According to r²SCAN, an In atom (bonded to 5 O; 3.35 Å from the defect) (the lower in shift of 2 such) at an O vacancy holding one H (charge +1; as H on metal; the missing O was bonded to 1 In and 3 Zn; nearest metals Zn at 1.9 Å, Zn at 2.3 Å, In at 2.6 Å, Zn at 2.9 Å and Ga at 3.2 Å) in a-InGaZnO4 (cooling rate 270 K/ps) (remark: not checked against measurements; a learned potential made the glass; includes a lasting rearrangement of the glass; without the cell's charged background, about 0.2 eV higher per unit of positive charge; with the core hole its sign may differ) has an In 1s binding energy shift in the initial-state approximation, relative to the In mean in the pristine film of -0.27 eV and a ΔE_B(In 1s, initial state) with respect to the same site in the defect-free cell of -0.16 eV.

According to r²SCAN, an In atom (bonded to 6 O; 3.65 Å from the defect) at an O vacancy holding one H (charge +1; as H on metal; the missing O was bonded to 4 In; nearest metals In at 2.0 Å, In at 2.3 Å, In at 2.6 Å, In at 2.7 Å and Ga at 3.4 Å) in a-InGaZnO (In:Ga:Zn = 10:1:1) (remark: not checked against measurements; a learned potential made the glass; without the cell's charged background, about 0.2 eV higher per unit of positive charge; with the core hole its sign may differ) has an In 1s binding energy shift in the initial-state approximation, relative to the In mean in the pristine film of -0.03 eV and a ΔE_B(In 1s, initial state) with respect to the same site in the defect-free cell of 0.01 eV.

According to r²SCAN, an In atom (bonded to 6 O; 3.81 Å from the defect) at an O vacancy (charge +2; the missing O was bonded to 2 Ga and 1 Zn; nearest metals Ga at 1.8 Å, Zn at 2.0 Å, Ga at 2.7 Å, Zn at 3.0 Å and Zn at 3.5 Å) in a-InGaZnO (In:Ga:Zn = 1:3:6) (remark: not checked against measurements; a learned potential made the glass; includes a lasting rearrangement of the glass; without the cell's charged background, about 0.2 eV higher per unit of positive charge; with the core hole its sign may differ) has an In 1s binding energy shift in the initial-state approximation, relative to the In mean in the pristine film of -0.02 eV and a ΔE_B(In 1s, initial state) with respect to the same site in the defect-free cell of 0.04 eV.

At the r²SCAN level, an In atom (bonded to 6 O; 2.64 Å from the defect) at interstitial H (charge +1; as a hydroxyl; nearest metals Zn at 2.4 Å, In at 2.6 Å, Ga at 2.6 Å, In at 2.8 Å and In at 3.1 Å) in amorphous In-Ga-Zn oxide (In:Ga:Zn = 5:1:3) (remark: not checked against measurements; a learned potential made the glass; without the cell's charged background, about 0.2 eV higher per unit of positive charge; with the core hole its sign may differ) shows an In 1s binding energy shift in the initial-state approximation, relative to the In mean in the pristine film of -0.07 eV and a ΔE_B(In 1s, initial state) with respect to the same site in the defect-free cell of 0.15 eV.